Simulation summary

When Bi on the Ti site in CGaTi$_2$ MAX phase (P6$_3$/mmc) (1/16 substitution) is calculated with SOGGA, the substitution energy E$_{sub}$ is 5.11 eV. We ran PBEsol on In substituting for Al (14-fold site) in Fe4Al3Si (P4/mmm) (1 in 12) and found that its substitution energy E$_{sub}$ is 2.05 eV.